DFT results

Crystal & Symmetry & Case & Method & Remark & Specific surface energy [J/m2] & experimental value \\
\hline
KH2N & P4_2/ncm, No. 138 & (100) surface plane, t_film = 5.0 Å & PBEsol+D3 & doubtful: it includes the strain energy of another functional's geometry & 0.27 & - \\
In6As3SbP2 & P31m & (10-10) surface, 12.9 Å film & SevenNet-l3i5 (machine-learned potential) & - & 0.46 & - \\
CaF2 & Pnma & (010) surface, 5.5 Å film & PBE & - & 0.48 & CaF2 (Fm-3m): surface energy = 0.45 J/m² (298 K) \\
WCoAl & P3112 & (0001) surface, 4.3 Å film & PBEsol & - & 2.19 & - \\
AlBiO3 & R-3, No. 148 & (11-20) surface plane, t_film = 7.6 Å & r2SCAN & - & 0.86 & - \\
TaNbC & P3m1, No. 156 & (11-20) surface plane, t_film = 4.7 Å & PBE & doubtful: it includes the strain energy of another functional's geometry & 3.33 & - \\
Ti3NbAl2C2 & P3m1, No. 156 & (11-20) surface plane, t_film = 7.7 Å & PBEsol & doubtful: it includes the strain energy of another functional's geometry & 2.83 & - \\
niobium diphosphide & C2/m, No. 12 & (100) surface plane, t_film = 15.4 Å & PBEsol & - & 2.44 & - \\